Calculated properties

compound & system & method & remark & 200 °C forward rate constant, log10(k/s⁻¹) & 300 °C forward rate constant, log10(k/s⁻¹) & 400 °C forward rate constant, log10(k/s⁻¹) & log10 of the reverse rate constant in s⁻¹ at 300 °C, per site at unit coverages \\
\hline
reaction CH3C(CH2)C(CH2)(CH3)O* → dmbd* + O* on Ru(10-11) & dmbd: 2,3-dimethylbutadiene & harmonic transition-state theory on rev-vdW-DF2 & this method missed its lab check on barriers & 9.3 & 10.0 & 10.5 & -0.8 \\